DFT results

Compound & Symmetry & System & Method & Remark & Result \\
\hline
tetragonal Eu$_2$SeTe & #123 & - & DFT-PBE & doubtful & mean density of states in a window of roughly ±0.2 eV centred on E$_F$ 0.637 states/eV per atom; spin polarisation in the vicinity of the Fermi level 82.63 % \\
SnGeSe2 & - & sheet, +1.6% uniaxial strain in its plane, at right angles to a shortest lattice vector & DFT-PBEsol & doubtful & E$_{vac}$ − E$_{CBM}$ 3.4 eV \\
tetragonal Pb$_3$Hf$_2$SnO$_9$ & #99 & - & r2SCAN+rVV10 & - & computed VBM–CBM gap 2.8 eV \\
BaSrHfZrO6 & Pmmm & -0.5% uniaxial strain along [001] & DFT-PBEsol & - & lattice parameter a 4.145 Å; b-axis length 5.872 Å; lattice parameter c 5.833 Å; volumetric mass density 6.910 g/cm3; mean distance to the closest neighbouring atom 2.236 Å; minimum first-shell distance around O 2.063 Å \\
tetragonal NbTa$_3$ & #123 & - & SevenNet-0 (machine-learned potential) & - & E$_{form}$ 0.0 eV atom⁻¹ \\
Zn4Te3S & Cc & P1 order with 42% unlike pairs & PET-OMAD-S (machine-learned potential) & - & shear modulus (VRH average) 24.56 GPa; Hill-averaged Young's modulus 63.87 GPa; maximum zone-centre vibrational frequency of the computational cell 269.7 cm-1; energy difference ΔE with respect to the Cm ordered configuration -3.797 meV atom⁻¹; ν$_{VRH}$ 0.300; longitudinal wave speed c$_L$ in a polycrystal 3.962 km/s \\
rhombohedral CuGaC$_2$O$_6$ & #148 & - & DFT-PBEsol & - & computed VBM–CBM gap 0.7 eV \\
alpha-BeO & - & uniaxial [0001] strain of +1.6% & Tersoff (force field) & - & strain energy per atom 2.828 meV atom⁻¹; uniaxial stress (+ tensile, − compressive) 7.588 GPa \\
CuCd & Pm-3m & - & DFT-PBEsol & - & average volume per atom 15 Å3/atom \\
monoclinic WFe$_2$B$_3$ & #12 & - & DFT (LDA) & - & net magnetic moment μ 0.3 μB/atom \\
monoclinic Al$_2$B$_3$N$_4$P & #8 & 1.5 GPa & rev-vdW-DF2 & - & computed direct band gap 1.093 eV \\
monoclinic BiSb & #11 & uniaxial [001] strain of -3% & PBE+D3 & doubtful & strain energy per atom 7.896 meV atom⁻¹ \\
monoclinic TiPt$_3$Si$_3$Ge & #6 & - & MACE-MPA-0 (machine-learned potential) & - & bulk modulus 143 GPa \\
Cd3Cu5 & Pmm2 & - & PET-MAD-S 1.6 (machine-learned potential) & - & lowest zone-centre optic mode frequency (negative when imaginary) 52.14 cm-1 \\
rhombohedral ZnSiN$_2$ & #160 & - & PBE+D3 & without LO-TO splitting & highest optical phonon frequency at Γ 999 cm-1 \\
monoclinic Cs$_3$VGe$_2$O$_7$ & #15 & - & PBE+U & - & average volume per atom 22 Å3/atom \\